First-principles data

1. clean NiSi(010) (Pnma setting, b the shortest axis), surface Ni atom (bonded to H and 4 Si; 0.1 Å above the adsorbate-free surface's top heavy atom; one of 2 alike) beside reacted SiH(NMe2)3 (split into C6H18N3Si (on Si) and H (on Ni)), surface concentration Γ = 0.89 nm⁻²: RPBE ΔSCF on r2SCAN+rVV10 geometries (remark: its lab check passed, but had no case like this; the thin slab distorts; the surface is metastable, as it has a lower form; its calibration, in a metal, may not carry over; other products may be lower) binding energy Eb of the nickel 2p3/2 level with respect to the Fermi energy after calibration to one experimental line 853.06 eV
2. clean NiAl(110), surface Ni atom (bonded to H, 6 Al and 3 Ni, and to As of the adsorbate; level with the adsorbate-free surface's top heavy atom; one of 2 alike) beside reacted AsH3 (split into AsH (on Al and Ni) and 2 × H (on Ni)), surface concentration Γ = 1.08 nm⁻²: r2SCAN ΔSCF on r2SCAN+rVV10 geometries (remark: its lab check passed, but had no case like this; other products may be lower) binding energy Eb of the nickel 2p3/2 level with respect to the Fermi energy after calibration to one experimental line 852.88 eV, Ni 2p3/2 core-level shift with respect to the substrate line 0.01 eV, Ni 2p3/2 XPS shift due to initial-state effects, measured from the substrate's own peak -0.05 eV, ΔBE_final(Ni 2p3/2) vs. substrate peak 0.06 eV